r2SCAN gives a dilute Pd impurity in PtGe2 in Pnnm, no. 58 a palladium heat of solution of -0.59 eV, an E_sol(Pd) at the solubility limit of 0.24 eV, a misfit volume of Pd of 0.2 Å3 and a binding energy between a vacancy and a solute Pd atom of 0.22 eV.

r2SCAN gives a dilute Pd impurity in tetragonal WB a palladium heat of solution of 1.31 eV, an E_sol(Pd) at the solubility limit of 1.55 eV and a misfit volume of Pd of 0.8 Å3.

r2SCAN predicts that a dilute Pd impurity in V5SiC2 in I4/mcm, no. 140 has a palladium heat of solution of 1.13 eV, an E_sol(Pd) at the solubility limit of 1.50 eV and a misfit volume of Pd of 4.8 Å3.

r2SCAN predicts that a dilute Pd solute in Hf3GaC2 in P63/mmc has a palladium heat of solution of -0.10 eV, an E_sol(Pd) at the solubility limit of 0.96 eV and a misfit volume of Pd of -0.7 Å3.

r2SCAN predicts that a dilute Pd impurity in α-Pt2Si has a palladium heat of solution of -0.77 eV, an E_sol(Pd) at the solubility limit of 0.09 eV, a misfit volume of Pd of -0.2 Å3 and a binding energy between a vacancy and a solute Pd atom of -0.01 eV.

r2SCAN gives a dilute Pd solute in V2Mo2C3 in C2/m a palladium heat of solution of 1.71 eV, an E_sol(Pd) at the solubility limit of 1.81 eV and a misfit volume of Pd of 0.8 Å3.

r2SCAN predicts that a dilute Pd impurity in TaRu3 in Pm-3m, no. 221 has a palladium heat of solution of -0.39 eV, an E_sol(Pd) at the solubility limit of -0.10 eV and a misfit volume of Pd of 0.7 Å3.

r2SCAN predicts that a dilute Pd solute in Zr5BN4 in I4/m has a palladium heat of solution of 1.91 eV, an E_sol(Pd) at the solubility limit of 3.03 eV and a misfit volume of Pd of 10.3 Å3.

r2SCAN predicts that a dilute Pd solute in Ti9C2N4 in P-3c1 has a palladium heat of solution of 1.74 eV, an E_sol(Pd) at the solubility limit of 2.61 eV and a misfit volume of Pd of 15.5 Å3.

r2SCAN predicts that a dilute Pd impurity in Ta4Nb2C5 in C2/m, no. 12 has a palladium heat of solution of 2.45 eV, an E_sol(Pd) at the solubility limit of 2.77 eV and a misfit volume of Pd of 3.9 Å3.

r2SCAN gives a dilute Pd impurity in Co3Ir7 in C2/m, no. 12 a palladium heat of solution of 0.22 eV, an E_sol(Pd) at the solubility limit of 0.26 eV and a misfit volume of Pd of 0.6 Å3.

r2SCAN gives a dilute Pd solute in Ti2Si in I4/mcm a palladium heat of solution of -0.37 eV, an E_sol(Pd) at the solubility limit of 0.99 eV and a misfit volume of Pd of 4.7 Å3.

r2SCAN gives a dilute Pd impurity in HfTa5C6 in C2/m, no. 12 a palladium heat of solution of 3.40 eV, an E_sol(Pd) at the solubility limit of 3.78 eV and a misfit volume of Pd of 1.0 Å3.

r2SCAN gives a dilute Pd impurity in CoIr3 in I4/mmm, no. 139 a palladium heat of solution of 0.38 eV, an E_sol(Pd) at the solubility limit of 0.41 eV and a misfit volume of Pd of 0.6 Å3.